Computed values

A15 Ta3Au [Pm-3n], -3% biaxial strain in the (111) plane, other dimensions held
functional: OFR2
density of states N(E) averaged over approximately EF ± 0.2 eV: 1.377 states/eV per atom

Mg2Sc2Pt3 [R-3m]
functional: PBEsol
density of states N(E) averaged over approximately EF ± 0.2 eV: 0.534 states/eV per atom

Ir2Mo2Si3Ge [P4mm]
functional: r2SCAN
density of states N(E) averaged over approximately EF ± 0.2 eV: 0.651 states/eV per atom

CoIrCuZn [F-43m]
functional: r2SCAN
density of states N(E) averaged over approximately EF ± 0.2 eV: 0.527 states/eV per atom
avg. Fermi velocity vF: 3.974 10⁵ m/s
spin polarization P close to the Fermi level: -40.61 %
maximum atom-resolved spin moment: 2.100 μ_B

Cd2WVN4 [P-6m2]
functional: r2SCAN
density of states N(E) averaged over approximately EF ± 0.2 eV: 0.262 states/eV per atom
spin polarization P close to the Fermi level: -51.90 %
maximum atom-resolved spin moment: 0.944 μ_B

V5C3P2 [R-3m]
functional: vdW-DF-cx
density of states N(E) averaged over approximately EF ± 0.2 eV: 0.616 states/eV per atom

NbTiMoS6 [P3m1]
functional: LDA
density of states N(E) averaged over approximately EF ± 0.2 eV: 0.487 states/eV per atom

Pd5Ni [C2/m], on the lattice of Pd5Au
functional: r2SCAN
density of states N(E) averaged over approximately EF ± 0.2 eV: 1.287 states/eV per atom
spin polarization P close to the Fermi level: -75.60 %
maximum atom-resolved spin moment: 1.152 μ_B

V4N [Pm-3m], +0.5% biaxial strain in the (110) plane
functional: r²SCAN+rVV10
density of states N(E) averaged over approximately EF ± 0.2 eV: 1.110 states/eV per atom
strain energy per atom: -0.571 meV/atom
mean in-plane normal stress in the tension-positive convention: -1.450 GPa

MnPd8 [I4/mmm]
functional: PBEsol
remark: doubtful: two programs disagree under PBEsol
density of states N(E) averaged over approximately EF ± 0.2 eV: 1.408 states/eV per atom
maximum atom-resolved spin moment: 3.884 μ_B

CuMoF6 [R-3]
functional: PBEsol
density of states N(E) averaged over approximately EF ± 0.2 eV: 0.742 states/eV per atom
spin polarization P close to the Fermi level: 100 %
maximum atom-resolved spin moment: 1.104 μ_B

CaAu4In2 [I4/mmm], -2% biaxial strain in the (100) plane
functional: PBEsol
density of states N(E) averaged over approximately EF ± 0.2 eV: 0.303 states/eV per atom
strain energy per atom: 6.991 meV/atom
mean in-plane normal stress in the tension-positive convention: -2.910 GPa

Sc2PdSi2 [C2/m], +2.4% uniaxial strain along [001], other dimensions held
functional: MS0
remark: doubtful: the average over energy may be far from the value at the Fermi level itself, and can even change the other way
density of states N(E) averaged over approximately EF ± 0.2 eV: 0.677 states/eV per atom

WTaTe4 [Cmm2], on the lattice of WTiTe4
functional: r²SCAN+rVV10
density of states N(E) averaged over approximately EF ± 0.2 eV: 0.495 states/eV per atom

Sr2HfNiO6 [P4/mmm], -2.25% biaxial strain in the (110) plane
functional: PBEsol
remark: doubtful: the average over energy may be far from the value at the Fermi level itself, and can even change the other way
density of states N(E) averaged over approximately EF ± 0.2 eV: 0.768 states/eV per atom

VRuPd2 [P4/mmm]
functional: r2SCAN
density of states N(E) averaged over approximately EF ± 0.2 eV: 0.844 states/eV per atom
avg. Fermi velocity vF: 3.130 10⁵ m/s
arithmetic mean of the Voigt and Reuss shear moduli: 119.2 GPa
VRH-averaged elastic modulus E: 307.4 GPa
elastic tensor component C11: 348.7 GPa
elastic tensor component C12: 209.2 GPa

SmPt2Zn2 [P4/mmm], +1.6% biaxial strain in the (110) plane, other dimensions held
functional: mTASK
density of states N(E) averaged over approximately EF ± 0.2 eV: 1.152 states/eV per atom
spin polarization P close to the Fermi level: 78.41 %

Sn5Ge4Si [Cm]
functional: PBEsol
density of states N(E) averaged over approximately EF ± 0.2 eV: 0.037 states/eV per atom

Mg2NiCd [Fm-3m]
functional: LDA
density of states N(E) averaged over approximately EF ± 0.2 eV: 0.373 states/eV per atom
avg. Fermi velocity vF: 8.853 10⁵ m/s
arithmetic mean of the Voigt and Reuss shear moduli: 32.28 GPa
VRH-averaged elastic modulus E: 86.10 GPa
elastic tensor component C11: 100.4 GPa
elastic tensor component C12: 79.00 GPa

V5CoGe2 [P-4m2], on the lattice of V5CoSi2
functional: r²SCAN-L
density of states N(E) averaged over approximately EF ± 0.2 eV: 0.760 states/eV per atom

Ti3TaSn2 [P-3m1]
functional: MGGAC
density of states N(E) averaged over approximately EF ± 0.2 eV: 0.672 states/eV per atom

Zr5W2 [R-3m]
functional: r2SCAN
remark: doubtful: the cells may differ in a second way, such as a distortion that only some of them made, so their differences needn't come from the stated change
density of states N(E) averaged over approximately EF ± 0.2 eV: 1.155 states/eV per atom
arithmetic mean of the Voigt and Reuss shear moduli: 40.15 GPa
VRH-averaged elastic modulus E: 107.9 GPa
elastic tensor component C11: 170.6 GPa
elastic tensor component C12: 85.15 GPa
elastic tensor component C13: 79.10 GPa

Nb3GeN [Cmcm], on the lattice of V3GeN
functional: r2SCAN
density of states N(E) averaged over approximately EF ± 0.2 eV: 0.325 states/eV per atom

LuNiGa5 [P4/mmm], +4.5% biaxial strain in the (001) plane
functional: HSE12s
density of states N(E) averaged over approximately EF ± 0.2 eV: 0.342 states/eV per atom
strain energy per atom: 34.95 meV/atom
mean in-plane normal stress in the tension-positive convention: 6.695 GPa

TmMn2Sn2 [I4/mmm]
functional: SCAN+rVV10
density of states N(E) averaged over approximately EF ± 0.2 eV: 1.192 states/eV per atom
spin polarization P close to the Fermi level: -52.53 %
maximum atom-resolved spin moment: 3.578 μ_B

HfTi5C4 [P3m1], at 12 GPa
functional: r²SCAN+SOC
density of states N(E) averaged over approximately EF ± 0.2 eV: 0.292 states/eV per atom

PtRu8 [I4/mmm], on the lattice of PtNi8
functional: LDA
density of states N(E) averaged over approximately EF ± 0.2 eV: 0.786 states/eV per atom

TaS2 [Fmm2], on the lattice of CrS2
functional: PBEsol
density of states N(E) averaged over approximately EF ± 0.2 eV: 0.857 states/eV per atom
avg. Fermi velocity vF: 2.531 10⁵ m/s

CoPd5 [P-6m2]
functional: PBEsol
density of states N(E) averaged over approximately EF ± 0.2 eV: 1.405 states/eV per atom
spin polarization P close to the Fermi level: -42.31 %
maximum atom-resolved spin moment: 2.044 μ_B

Ni3AgPb2Bi [Cm]
functional: BLYP
density of states N(E) averaged over approximately EF ± 0.2 eV: 0.609 states/eV per atom

Sr4GaSi3 [Pmm2], -0.5% uniaxial strain along [001]
functional: PBEsol
density of states N(E) averaged over approximately EF ± 0.2 eV: 0.385 states/eV per atom
strain energy per atom: 0.106 meV/atom
uniaxial stress σ (positive in tension): -0.287 GPa

ZrRuSi [P-62m]
functional: WC
density of states N(E) averaged over approximately EF ± 0.2 eV: 0.472 states/eV per atom